{"formula": "Y2NiZn", "sg": "No. 11", "case": "+1.6% uniaxial deformation along [001]", "xc": "MACE-MPA-0 (machine-learned potential)", "volume [Å^3/atom]": 21.8}
{"formula": "Y2ScBN4", "sg": "I-4m2", "xc": "PET-MAD-S 1.6 (machine-learned potential)", "volume [Å^3/atom]": 12.4}
{"formula": "Li2CaPbCl6", "sg": "No. 146", "xc": "PBEsol", "volume [Å^3/atom]": 23.3}
{"formula": "Cd3Hg3Se5Te", "sg": "No. 156", "xc": "Stillinger-Weber (force field)", "volume [Å^3/atom]": 28.8}
{"formula": "Rh4Zn3Sn", "sg": "No. 139", "xc": "r2SCAN+SOC", "volume [Å^3/atom]": 14.1}
{"formula": "BaCu2Se4", "sg": "No. 88", "xc": "MACE-MPA-0 (machine-learned potential)", "volume [Å^3/atom]": 27.2}
{"formula": "ZrSnPtS6", "sg": "No. 156", "xc": "r2SCAN+rVV10", "volume [Å^3/atom]": 21.5}
{"formula": "Sc2Sb2Se3Te3", "sg": "No. 6", "case": "at 1 gigapascals", "xc": "rev-vdW-DF2", "volume [Å^3/atom]": 27.4}